First-principles data

(010)-oriented monoclinic HfO2 surface (space group P21/c), 10.3 Å film; WC; CBM depth below vacuum: 1.70 eV [measured: HfO2 (phase not stated): electron affinity = 2.5 eV]